Computed values

formula & functional & Ti-L bond length in the reactant (L = leaving ligand, bound through O) [Å] & total bond order to the leaving ligand (Wiberg-Mayer analysis) & inverse compliance constant of the breaking bond [N/m] & sum of Bader atomic charges over the leaving ligand in the reactant [e] & vertical bond dissociation energy, electronic energy only [kJ mol⁻¹] \\
\hline
gas-phase reaction TiMe(OMe)3 → TiMe(OMe)2 + OMe & PBE0-D3(BJ) & 1.779 & 1.00 & 372 & -0.58 & 463 \\
gas-phase reaction Ti(OMe)3(OSiMe3) → Ti(OMe)3 + OSiMe3 & PBE0-D3(BJ) & 1.807 & 0.91 & 362 & -0.61 & 511 \\
the gas-phase reaction TiCp2(OH)2 → TiCp2(OH) + OH & PBE0-D3(BJ) & 1.876 & 0.90 & 256 & -0.62 & 384 \\
gas-phase reaction Ti(MeCp)(OiPr)3 → Ti(MeCp)(OiPr)2 + OiPr & PBE0-D3(BJ) & 1.832 & 0.90 & 302 & -0.60 & 414 \\
gas-phase reaction Ti(MeCp)(OH)3 → Ti(MeCp)(OH)2 + OH & PBE0-D3(BJ) & 1.843 & 0.91 & 315 & -0.61 & 444 \\
gas-phase reaction Ti(OtBu)4 → Ti(OtBu)3 + OtBu & PBE0-D3(BJ) & 1.801 & 0.95 & 336 & -0.59 & 442 \\